Simulation summary

When an O atom (bonded to 2 In, 1 Ga and 1 Zn; 2.85 Å from the defect) at an O vacancy holding one H (charge +1; as H on metal; the missing O was bonded to 1 In, 1 Ga and 2 Zn; nearest metals Ga at 1.7 Å, Zn at 2.1 Å, In at 2.5 Å, Zn at 2.8 Å and Zn at 3.5 Å) in a-In–Ga–Zn–O with cation ratio In:Ga:Zn = 4:2:3 is calculated with r²SCAN (remark: not checked against measurements; a learned potential made the glass; without the cell's charged background, about 0.2 eV higher per unit of positive charge; with the core hole its sign may differ), the initial-state O 1s binding-energy shift (relative to its element's mean in the defect-free film) is 0.29 eV and the initial-state O 1s binding-energy shift (relative to the same atom without the defect) is 0.10 eV.
When an O atom (bonded to 2 Ga and 1 Zn; 3.05 Å from the defect) at interstitial H (charge -1; as H on metal; nearest metals Zn at 1.7 Å, Zn at 1.8 Å, Zn at 3.5 Å, Ga at 3.6 Å and In at 3.7 Å) in amorphous InGaZnO4 of low density (5.24 g/cm³) is calculated with r²SCAN (remark: not checked against measurements; a learned potential made the glass; usually not the lowest form at this charge; includes a lasting rearrangement of the glass; without the cell's charged background, about 0.2 eV higher per unit of positive charge; with the core hole its sign may differ), the initial-state O 1s binding-energy shift (relative to its element's mean in the defect-free film) is 0.07 eV and the initial-state O 1s binding-energy shift (relative to the same atom without the defect) is 0.02 eV.
We ran r²SCAN on an O atom (neighbours Ga at 1.88 Å (which has 4 O), Zn at 1.96 Å (4 O), In at 2.16 Å (4 O), Zn at 2.28 Å (4 O); 2.61 Å from the defect) at an O vacancy holding one H (charge +1; as H on metal; the missing O was bonded to 1 In, 1 Ga and 1 Zn; nearest metals Ga at 1.6 Å, In at 2.1 Å, Zn at 2.4 Å, Zn at 3.2 Å and Zn at 3.3 Å) in a-In–Ga–Zn–O with cation ratio In:Ga:Zn = 1:1:2 (remark: not checked against measurements; a learned potential made the glass; without the cell's charged background, about 0.2 eV higher per unit of positive charge; with the core hole its sign may differ) and found that its initial-state O 1s binding-energy shift (relative to its element's mean in the defect-free film) is 0.82 eV and its initial-state O 1s binding-energy shift (relative to the same atom without the defect) is 0.57 eV.
When an O atom (bonded to 1 Ga and 3 Zn; 3.52 Å from the defect) at an O vacancy holding one H (charge -1; as H on metal; the missing O was bonded to 1 In, 1 Ga and 2 Zn; nearest metals Ga at 1.9 Å, Zn at 2.0 Å, Zn at 2.3 Å, In at 2.9 Å and Zn at 3.5 Å) in amorphous In-Ga-Zn oxide (In:Ga:Zn = 1:3:6) is calculated with r²SCAN (remark: not checked against measurements; a learned potential made the glass; it may ionize in a larger cell; metals trap two of the electrons, and in HSE06 such forms are almost never as stable as charge +1; without the cell's charged background, about 0.2 eV higher per unit of positive charge; with the core hole its sign may differ), the initial-state O 1s binding-energy shift (relative to its element's mean in the defect-free film) is 0.56 eV and the initial-state O 1s binding-energy shift (relative to the same atom without the defect) is 0.01 eV.
We ran r²SCAN on an O atom (neighbours Ga at 1.86 Å (which has 4 O), Ga at 1.88 Å (4 O), Zn at 1.99 Å (3 O); 2.93 Å from the defect) at an O vacancy holding one H (charge +1; as H on metal; the missing O was bonded to 1 In and 2 Ga; nearest metals Zn at 2.0 Å, In at 2.3 Å, Ga at 2.7 Å, Ga at 3.1 Å and Ga at 3.4 Å) in amorphous In-Ga-Zn oxide (In:Ga:Zn = 1:4:1) (remark: not checked against measurements; a learned potential made the glass; includes a lasting rearrangement of the glass; without the cell's charged background, about 0.2 eV higher per unit of positive charge; with the core hole its sign may differ) and found that its initial-state O 1s binding-energy shift (relative to its element's mean in the defect-free film) is 0.35 eV and its initial-state O 1s binding-energy shift (relative to the same atom without the defect) is 0.66 eV.
We ran r²SCAN on an O atom (bonded to 3 In; to 4 In without the defect; 3.10 Å from the defect) at an O vacancy (charge 0; the missing O was bonded to 4 In; nearest metals In at 1.8 Å, In at 2.2 Å, In at 2.9 Å, In at 3.0 Å and In at 3.1 Å) in In2O3 in the amorphous phase (remark: not checked against measurements; a learned potential made the glass; it may ionize in a larger cell; includes a lasting rearrangement of the glass; with the core hole its sign may differ) and found that its initial-state O 1s binding-energy shift (relative to its element's mean in the defect-free film) is 0.17 eV and its initial-state O 1s binding-energy shift (relative to the same atom without the defect) is -0.33 eV.
We ran r²SCAN on an O atom (bonded to 2 In and 1 Ga; 2.61 Å from the defect) at interstitial H (charge -1; as H on metal; nearest metals In at 1.8 Å, In at 1.9 Å, Ga at 3.1 Å, In at 3.2 Å and In at 3.4 Å) in amorphous In-Ga oxide (In:Ga = 3:1) (remark: not checked against measurements; a learned potential made the glass; usually not the lowest form at this charge; includes a lasting rearrangement of the glass; without the cell's charged background, about 0.2 eV higher per unit of positive charge; with the core hole its sign may differ) and found that its initial-state O 1s binding-energy shift (relative to its element's mean in the defect-free film) is -0.20 eV and its initial-state O 1s binding-energy shift (relative to the same atom without the defect) is -0.06 eV.
When an O atom (bonded to 3 In; 4.00 Å from the defect) at an O vacancy holding one H (charge +1; as H on metal; the missing O was bonded to 2 In and 1 Ga; nearest metals Ga at 2.0 Å, In at 2.4 Å, In at 2.7 Å, In at 3.1 Å and In at 3.3 Å) in a-In–Ga–Zn–O with cation ratio In:Ga:Zn = 10:1:1 is calculated with r²SCAN (remark: not checked against measurements; a learned potential made the glass; without the cell's charged background, about 0.2 eV higher per unit of positive charge; with the core hole its sign may differ), the initial-state O 1s binding-energy shift (relative to its element's mean in the defect-free film) is -0.24 eV and the initial-state O 1s binding-energy shift (relative to the same atom without the defect) is 0.16 eV.
We ran r²SCAN on an O atom (bonded to 3 In; 3.87 Å from the defect) at an O vacancy holding two H (charge 0; as two H on metals; the missing O was bonded to 4 In; nearest metals In at 2.1 Å, In at 2.2 Å, In at 2.7 Å, In at 3.0 Å and In at 3.5 Å) in indium zinc oxide (amorphous, 2 In per 1 Zn) (remark: not checked against measurements; a learned potential made the glass; the structure isn't a minimum in HSE06; with the core hole its sign may differ) and found that its initial-state O 1s binding-energy shift (relative to its element's mean in the defect-free film) is -0.34 eV and its initial-state O 1s binding-energy shift (relative to the same atom without the defect) is 0.13 eV.
When an O atom (neighbours In at 2.10 Å (which has 5 O), In at 2.12 Å (6 O), In at 2.12 Å (5 O); 2.23 Å from the defect) at an O vacancy (charge +2; the missing O was bonded to 3 In; nearest metals In at 2.2 Å, In at 2.2 Å, In at 2.7 Å, In at 3.4 Å and In at 3.6 Å) in a-In–Ga–Zn–O with cation ratio In:Ga:Zn = 3:1:1 is calculated with r²SCAN (remark: not checked against measurements; a learned potential made the glass; includes a lasting rearrangement of the glass; without the cell's charged background, about 0.2 eV higher per unit of positive charge; with the core hole its sign may differ), the initial-state O 1s binding-energy shift (relative to its element's mean in the defect-free film) is 0.48 eV and the initial-state O 1s binding-energy shift (relative to the same atom without the defect) is 0.32 eV.
When an O atom (bonded to 2 In and 1 Zn; to 2 In and 2 Zn without the defect; 2.79 Å from the defect) at an O vacancy holding one H (charge -1; as H on metal; the missing O was bonded to 2 In and 2 Zn; nearest metals In at 1.3 Å, In at 1.7 Å, In at 2.8 Å, Zn at 3.8 Å and Ga at 3.8 Å) in a-In–Ga–Zn–O with cation ratio In:Ga:Zn = 3:1:2 is calculated with r²SCAN (remark: not checked against measurements; a learned potential made the glass; metals trap two of the electrons, and in HSE06 such forms are almost never as stable as charge +1; without the cell's charged background, about 0.2 eV higher per unit of positive charge; with the core hole its sign may differ), the initial-state O 1s binding-energy shift (relative to its element's mean in the defect-free film) is -0.67 eV and the initial-state O 1s binding-energy shift (relative to the same atom without the defect) is -0.55 eV.
When an O atom (bonded to 2 In, 1 Ga and 1 Zn; 3.96 Å from the defect) at interstitial H (charge -1; as H on metal; nearest metals In at 1.9 Å, In at 1.9 Å, Zn at 2.7 Å, In at 3.2 Å and In at 3.3 Å) in a-In–Ga–Zn–O with cation ratio In:Ga:Zn = 3:2:1 is calculated with r²SCAN (remark: not checked against measurements; a learned potential made the glass; usually not the lowest form at this charge; without the cell's charged background, about 0.2 eV higher per unit of positive charge; with the core hole its sign may differ), the initial-state O 1s binding-energy shift (relative to its element's mean in the defect-free film) is -0.10 eV and the initial-state O 1s binding-energy shift (relative to the same atom without the defect) is -0.10 eV.
We ran r²SCAN on an O atom (neighbours Ga at 1.83 Å (which has 4 O), Ga at 1.85 Å (4 O), Zn at 1.96 Å (4 O)) in amorphous In-Ga-Zn oxide (In:Ga:Zn = 1:3:2) (defect-free, quenched sample 7) (remark: not checked against measurements; a learned potential made the glass) and found that its initial-state O 1s binding-energy shift (relative to its element's mean in the defect-free film) is 0.45 eV.
When an O atom (bonded to 2 Ga and 1 Zn; 2.75 Å from the defect) (the lower in shift of 2 such) at an O vacancy (charge +2; the missing O was bonded to 1 Ga and 2 Zn; nearest metals Zn at 2.1 Å, Ga at 2.5 Å, Zn at 2.5 Å, Ga at 2.6 Å and Ga at 3.7 Å) in gallium zinc oxide (amorphous, 1 Ga per 2 Zn) is calculated with r²SCAN (remark: not checked against measurements; a learned potential made the glass; without the cell's charged background, about 0.2 eV higher per unit of positive charge; with the core hole its sign may differ), the initial-state O 1s binding-energy shift (relative to its element's mean in the defect-free film) is 0.07 eV and the initial-state O 1s binding-energy shift (relative to the same atom without the defect) is 0.13 eV.
We ran r²SCAN on an O atom (bonded to 1 In and 2 Ga; to 1 In, 2 Ga and 1 Zn without the defect; 3.48 Å from the defect) at interstitial H (charge +1; as a hydroxyl; nearest metals Ga at 2.4 Å, Ga at 2.5 Å, Ga at 2.8 Å, Ga at 2.8 Å and In at 3.2 Å) in a-In–Ga–Zn–O with cation ratio In:Ga:Zn = 2:3:1 (remark: not checked against measurements; a learned potential made the glass; without the cell's charged background, about 0.2 eV higher per unit of positive charge; with the core hole its sign may differ) and found that its initial-state O 1s binding-energy shift (relative to its element's mean in the defect-free film) is 0.43 eV and its initial-state O 1s binding-energy shift (relative to the same atom without the defect) is 0.04 eV.
When an O atom (of a hydroxyl; neighbours Zn at 2.03 Å (which has 4 O), Zn at 2.04 Å (4 O), Zn at 2.09 Å (4 O); H at 1.003 Å; 1.0 Å from the defect) at interstitial H (charge +1; as a hydroxyl; nearest metals Zn at 2.3 Å, Zn at 2.4 Å, Zn at 2.4 Å, Zn at 2.6 Å and Zn at 2.6 Å) in indium zinc oxide (amorphous, 1 In per 3 Zn) is calculated with r²SCAN (remark: not checked against measurements; a learned potential made the glass; without the cell's charged background, about 0.2 eV higher per unit of positive charge; with the core hole its sign may differ), the initial-state O 1s binding-energy shift (relative to its element's mean in the defect-free film) is 0.71 eV and the initial-state O 1s binding-energy shift (relative to the same atom without the defect) is 0.97 eV.